Computed values

| formula | symmetry | system | method | remark | result |
|---|---|---|---|---|---|
| TiCoNiSi$_{6}$ | P3m1 | - | PBE | - | DOS near E$_{F}$ (about ±0.4 eV) 0.297 states/eV per atom |
| VMnP | P4/nmm | - | MACE-MPA-0 (machine-learned potential) | - | bulk modulus 179 GPa |
| SnGe$_{2}$Se$_{3}$ | Cm | (010)-oriented surface, 8.0 Å film | LDA | - | electron affinity 4.26 eV |
| Au$_{3}$Ag$_{2}$ | - | (001) slab, about 7 Å thick ({110} on the underlying cubic axes), with Zn for the outermost Ag | PBEsol | - | DOS near E$_{F}$ (about ±0.2 eV) 0.428 states/eV per atom |
| HfZrS2Se2 | P2/m | sheet, 1 layer | PBE+D3(BJ) | - | cleavage energy E$_{cl}$ 0.41 J/m^2 |
| GeAsSe | Pnna | nanosheet, 2 layers | PBEsol+D3(BJ) | doubtful | hole effective mass m$_{h}$* harmonically averaged over directions 2.115 m₀ |
| PtSSe | - | neutral antisite S on the Se sublattice in a sheet, 36-atom cell | PBEsol | - | z$_{max}$ − z$_{min}$ of the atomic positions 2.571 Å; average outward movement of the atoms coordinating the defect site -0.010 Å; largest atomic shift in the host crystal 0.039 Å |
| ordered Ge$_{1.5}$Si$_{1.5}$N$_{4}$ | P-6 | neutral O at an interstitial site, 28-atom cell | HSE06@PBE | - | calculated max. energy gap near E$_{F}$ 4.666 eV; calculated occupied-unoccupied gap 4.666 eV |